Simulation summary

Mg₄SSe₃ (space group Amm2), +3.6% biaxial strain in the (001) plane, other dimensions held by mTASK → hole mass (harmonic mean over directions) 0.863 m_e
AuCuO (space group P2₁/m) by DFT-r2SCAN → hole mass (harmonic mean over directions) 0.406 m_e
Ag₂F₈U (space group I4/mmm) by LAK (remark: doubtful) → hole mass (harmonic mean over directions) 8.594 m_e
HfPt₂S₈Sn (space group C2/m) by DFT-PBEsol (remark: doubtful) → hole mass (harmonic mean over directions) 0.869 m_e
chalcopyrite CuBSe2 (space group I-42d) by AM05 → hole mass (harmonic mean over directions) 0.366 m_e
C₅H₄N₂O₃Se₂ (space group P1̄) by HSE06+D3 (remark: doubtful) → hole mass (harmonic mean over directions) 2.979 m_e
CaCl₆KNaSr (space group R3) by DFT-PBEsol (remark: doubtful) → hole mass (harmonic mean over directions) 1.478 m_e
AlAsSe (space group P2₁/m) by r²SCAN+D3(BJ) → hole mass (harmonic mean over directions) 0.797 m_e